DFT results

DFT-r2SCAN run on cubic PbHfO3 (space group Pm-3m) finished: crystal density = 10.21 g cm⁻³, average distance from each atom to its closest neighbor = 2.237 angstrom, unit cell dimension a = 4.132 angstrom, mean distance between the hafnium site and the 6 closest atoms = 2.066 angstrom
rev-vdW-DF2 run on orthorhombic W3MoO8 (space group Imm2) finished: crystal density = 9.266 g cm⁻³, average distance from each atom to its closest neighbor = 2.043 angstrom, unit cell dimension a = 2.829 angstrom, lattice parameter b = 20.05 angstrom, cell length c = 4.900 angstrom, mean distance between the oxygen site and the 3 closest atoms = 2.048 angstrom